Simulation summary

- silanol-terminated SiO2 (α-cristobalite, (101) face) with 4.9 single ≡Si–OH sites per nm², N atom (in a molecule with no bond to the surface; bonded to 2 C and Sn; accepting an H bond from O; one of 3 alike) of intact adsorbed Sn(NMe2)4, at a coverage of 0.61/nm²: PBEsol ΔSCF on r²SCAN+rVV10 geometries (remark: its lab check passed, but had no case like this) binding energy Eb of the nitrogen 1s level with respect to the vacuum level of the surface without adsorbates (calibrated to one measured line) 404.69 eV
- amorphous Si3N4 (NH2: 4.3 nm⁻², NH: 4.3 nm⁻²), surface N atom (bonded to H and Si, and to C of the adsorbate; 0.3 Å below the adsorbate-free surface's top heavy atom) beside reacted RuCpEt(CO)2 (inserted into a surface Si-N bond), at a coverage of 0.86/nm²: HSE06 ΔSCF on r²SCAN+rVV10 geometries (remark: its lab check passed, but had no case like this; one small patch, and a learned potential made the glass; the surface is metastable, as it has a lower form; other products may be lower) binding energy Eb of the nitrogen 1s level with respect to the vacuum level of the surface without adsorbates (calibrated to one measured line) 402.61 eV, ΔBE(N 1s) vs. the substrate peak 1.54 eV
- uncovered (0001) face of ruthenium, N atom (bonded to 2 H and C, and to Ru of the surface) of intact adsorbed BuNH2, at a coverage of 0.99/nm²: PBEsol ΔSCF on r²SCAN+rVV10 geometries (remark: its lab check passed, but had no case like this) N 1s BE (vs. EF, one-point calibration to experiment) 399.71 eV
- gaseous isopropylamine (iPrNH2), N atom (bonded to 2 H and C), free molecule: HSE06 ΔSCF on r²SCAN+rVV10 geometries N 1s XPS binding energy on the vacuum scale with single-line experimental calibration 404.69 eV, XPS chemical shift of N 1s vs. N bonded to 3 H in NH3(g) -0.83 eV
- gaseous 1-dimethylamino-2-propanol (Hdmap), N atom (bonded to 3 C), isolated molecule: r²SCAN ΔSCF on r²SCAN+rVV10 geometries N 1s XPS binding energy on the vacuum scale with single-line experimental calibration 404.95 eV, XPS chemical shift of N 1s vs. N bonded to 3 H in NH3(g) -0.57 eV, N 1s BE shift, initial-state part (reference: N bonded to 3 H in gas-phase NH3) 0.89 eV, screening term in ΔEB(N 1s) relative to N bound to 3 H in NH3(g) -1.46 eV
- uncovered (111) face of iridium, N atom (bonded to H and 2 C, and to Ir of the surface) of intact adsorbed HNMe2, at a coverage of 0.98/nm²: r²SCAN ΔSCF on r²SCAN+rVV10 geometries (remark: its lab check passed, but had no case like this) N 1s BE (vs. EF, one-point calibration to experiment) 399.91 eV
- bare monoclinic ZrO2(-111), N atom (in C3H8N; bonded to 2 C, and to Zr of the surface) of the adsorbed product of the step Hf(NEtMe)4 → Hf(NEtMe)3* + NEtMe*, coverage 0.75 per nm²: r²SCAN ΔSCF on r²SCAN+rVV10 geometries (remark: its lab check passed, but had no case like this; the product may have lower forms) binding energy Eb of the nitrogen 1s level with respect to the vacuum level of the surface without adsorbates (calibrated to one measured line) 401.91 eV
- clean (110) surface of RuAl, N atom (bonded to N, and to Ru of the surface) of intact adsorbed N2O, at a coverage of 1.00/nm²: PBEsol ΔSCF on r²SCAN+rVV10 geometries (remark: its lab check passed, but had no case like this; at best metastable, as a reacted form is lower) N 1s BE (vs. EF, one-point calibration to experiment) 397.83 eV
- clean (110) surface of NiAl, N atom (bonded to H and 2 C, and to Al of the surface) of intact adsorbed HNMe2, at a coverage of 1.08/nm²: RPBE ΔSCF on r²SCAN+rVV10 geometries (remark: its lab check passed, but had no case like this) N 1s BE (vs. EF, one-point calibration to experiment) 400.33 eV
- AlN(0001) slab with a mixed top termination of 75% Al–NH2 and 25% Al–NH3, surface N atom (bonded to 2 H and Al, and to Hf of the adsorbate; donating 2 H bonds to N; 0.1 Å below the adsorbate-free surface's top heavy atom; one of 3 alike) beside intact adsorbed HfCl4, at a coverage of 1.00/nm²: HSE06 ΔSCF on r²SCAN+rVV10 geometries (remark: its lab check passed, but had no case like this; the slab has an unscreened polarization field; the slab's own field lowers the top's lines by roughly 0.55 eV against the substrate's) binding energy Eb of the nitrogen 1s level with respect to the vacuum level of the surface without adsorbates (calibrated to one measured line) 401.85 eV, ΔBE(N 1s) vs. the substrate peak 1.09 eV
- gaseous bis(diethylamino)silane (SiH2(NEt2)2), N atom (bonded to 2 C and Si; one of 2 alike), free molecule: r²SCAN ΔSCF on r²SCAN+rVV10 geometries N 1s XPS binding energy on the vacuum scale with single-line experimental calibration 403.52 eV, XPS chemical shift of N 1s vs. N bonded to 3 H in NH3(g) -2.00 eV, N 1s BE shift, initial-state part (reference: N bonded to 3 H in gas-phase NH3) -0.10 eV, screening term in ΔEB(N 1s) relative to N bound to 3 H in NH3(g) -1.90 eV
- TaN(001)/a-HfO2/TaN(001) MIM structure, N atom (bonded to 1 Hf at 2.08 Å and 4 Ta at 2.13 to 2.27 Å; 0.7 Å outside the electrode's outer plane) in a stack: LAK ΔSCF on r²SCAN geometries (remark: atoms' shifts narrowly missed their lab check; one small model of the interface) N 1s BE (vs. EF, calibrated to one measured line) 397.10 eV, EB(N 1s) − mean EB(N 1s, electrode interior) -0.73 eV
- clean (100) surface of TiN, N atom (in N2; bonded to N) of reacted N2O (split into N2 (on Ti) and O (on Ti)), at a coverage of 0.86/nm²: RPBE ΔSCF on r²SCAN+rVV10 geometries (remark: its lab check passed, but had no case like this; other products may be lower) N 1s BE (vs. EF, one-point calibration to experiment) 399.60 eV, ΔBE(N 1s) vs. the substrate peak 2.38 eV
- bare W(110), N atom (bonded to 3 Si, and to W of the surface) of intact adsorbed trisilylamine, coverage 0.88 per nm²: r²SCAN ΔSCF on r²SCAN+rVV10 geometries (remark: its lab check passed, but had no case like this; partly dissociated, with a bond stretched by over 18%; at best metastable, as a reacted form is lower) N 1s BE (vs. EF, one-point calibration to experiment) 397.40 eV
- amorphous HfO2 bearing 6.7 OH groups per square nanometer, N atom (bonded to H, C and N) of intact adsorbed 1,2,4-triazole, at a coverage of 0.84/nm²: HSE06 ΔSCF on r²SCAN+rVV10 geometries (remark: its lab check passed, but had no case like this; one small patch, and a learned potential made the glass) binding energy Eb of the nitrogen 1s level with respect to the vacuum level of the surface without adsorbates (calibrated to one measured line) 406.50 eV
- uncovered, distorted (100) face of TaN in its cubic phase, surface N atom (bonded to 5 Ta, and to Si of the adsorbate; 0.6 Å below the adsorbate-free surface's top heavy atom) beside intact adsorbed SiH4, at a coverage of 0.65/nm²: RPBE ΔSCF on r²SCAN+rVV10 geometries (remark: its lab check passed, but had no case like this; the thin slab distorts; the surface is metastable, as it has a lower form; the slab is probably too thin, so it may be 0.4 eV off; at best metastable, as a reacted form is lower) N 1s BE (vs. EF, one-point calibration to experiment) 397.96 eV, ΔBE(N 1s) vs. the substrate peak -0.49 eV
- Si(100)-(2×1), with one H on each dimer atom, N atom (in C4H13N2Si; bonded to 2 C and Si; one of 2 alike) of the adsorbed product of the step Si-H* + SiH(NMe2)3 → Si-SiH(NMe2)2* + HNMe2, coverage 0.85 per nm²: HSE06 ΔSCF on r²SCAN+rVV10 geometries (remark: its lab check passed, but had no case like this; the product may have lower forms) binding energy Eb of the nitrogen 1s level with respect to the vacuum level of the surface without adsorbates (calibrated to one measured line) 402.89 eV
- gaseous tricarbonyl(nitrosyl)cobalt (Co(CO)3(NO)), N atom (bonded to O and Co), free molecule: HSE06 ΔSCF on r²SCAN+rVV10 geometries N 1s XPS binding energy on the vacuum scale with single-line experimental calibration 408.67 eV, XPS chemical shift of N 1s vs. N bonded to 3 H in NH3(g) 3.15 eV
- La2O3(0001) (hexagonal, hydroxylated, 10.0 OH/nm²), N atom (in C9H17N2Zr; bonded to 2 C and Zr; accepting an H bond from O; one of 2 alike) of the adsorbed product of the step O-H* + ZrCp(NMe2)3 → O-Zr(C5H5)(NMe2)2* + HNMe2, at a coverage of 0.83/nm²: PBEsol ΔSCF on r²SCAN+rVV10 geometries (remark: its lab check passed, but had no case like this; one of several forms of this termination; the surface is metastable, as it has a lower form; the product may have lower forms; a little less sure, as it converged slowly) binding energy Eb of the nitrogen 1s level with respect to the vacuum level of the surface without adsorbates (calibrated to one measured line) 401.25 eV
- amorphous Ta2O5 layer between (001)-oriented TiN electrodes with an additional 5.2 oxygen atoms per square nanometre, mean line of the regular N atoms inside the electrode in a stack: r²SCAN ΔSCF (remark: one small model of the interface) N 1s BE (vs. EF, calibrated to one measured line) 397.26 eV
- amorphous Al2O3 layer between (001)-oriented TaN electrodes with an additional 4.8 oxygen atoms per square nanometre, N atom (bonded to 1 Al at 1.83 Å and 4 Ta at 2.13 to 2.16 Å; bonded to the added Al; 1.5 Å into the electrode from the electrode's outer plane) at Al on Ta's site (0.3 Å outside the electrode's outer plane) in a stack: r²SCAN ΔSCF (remark: atoms' shifts narrowly missed their lab check; one small model of the interface; the stack has a lower, rebuilt form) N 1s BE (vs. EF, calibrated to one measured line) 397.14 eV, N 1s XPS chemical shift from the mean line of the electrode interior in the defect-free stack -1.01 eV
- gaseous 1,1-dimethylhydrazine (Me2NNH2), N atom (bonded to N and 2 C), free molecule: HSE06 ΔSCF on r²SCAN+rVV10 geometries N 1s XPS binding energy on the vacuum scale with single-line experimental calibration 405.63 eV, XPS chemical shift of N 1s vs. N bonded to 3 H in NH3(g) 0.11 eV
- gaseous (tert-butylimido)tris(dimethylamido)tantalum (Ta(NtBu)(NMe2)3), N atom (bonded to 2 C and Ta; one of 3 alike), free molecule: RPBE ΔSCF on r²SCAN+rVV10 geometries (remark: its lab check passed, but lacked some of these elements) N 1s XPS binding energy on the vacuum scale with single-line experimental calibration 403.12 eV, XPS chemical shift of N 1s vs. N bonded to 3 H in NH3(g) -2.40 eV
- bare a-InGaZnO4, N atom (in C6H18N3Ti; bonded to 2 C and Ti) of reacted Ti(NMe2)4 (split into C6H18N3Ti (on O and Zn) and C2H6N (on Ga)), at a coverage of 0.86/nm²: HSE06 ΔSCF on r²SCAN+rVV10 geometries (remark: its lab check passed, but had no case like this; one small patch, and a learned potential made the glass; other products may be lower) binding energy Eb of the nitrogen 1s level with respect to the vacuum level of the surface without adsorbates (calibrated to one measured line) 404.72 eV